an adlayer of RuCp on Ru/Si-terminated CsCl-type RuSi(110) (1.7 nm² cell) was studied in RPBE//rev-vdW-DF2 (remark: not checked against measurements), where its integral formation energy per adsorbate at 4.1 nm⁻², Ru(s)/CH$_{4}$(g)/H$_{2}$(g) references equals 7.29 eV.